{"formula": "cubic elemental iron (Fe)", "sg": "Im3̄m", "case": "under [111] uniaxial tensile stress", "xc": "r²SCAN", "remark": "not checked against measurements; functionals differ widely for this metal; in PBEsol an instability sets in before the peak", "engineering tensile strain at the peak stress [%]": 30}
{"formula": "one sodium atom on an unsupported, defect-free monolayer of 1T-HfS₂", "case": "as adsorbed", "xc": "r2SCAN+rVV10", "remark": "the spin state depends on the k-mesh", "Hirshfeld moment of Na [μB]": 0.00, "net spin moment [μB]": 1}